We ran r²SCAN on CaCo2Ga2 [I4/mmm] and found that its imaginary dielectric function ε_2 (interband only) at 0.5 eV is 36, its imaginary dielectric function ε_2 (interband only) at 0.75 eV is 47, its imaginary dielectric function ε_2 (interband only) at 1 eV is 30, its imaginary dielectric function ε_2 (interband only) at 1.25 eV is 41, its imaginary dielectric function ε_2 (interband only) at 1.5 eV is 35 and its imaginary dielectric function ε_2 (interband only) at 2 eV is 17.

We ran r²SCAN+U on monoclinic BiFePaO5 [#15] and found that its E_hull is 201 meV atom⁻¹, its crystal density is 8.14 g/cc and its DFT+SOC formation energy is -2.331 eV/atom.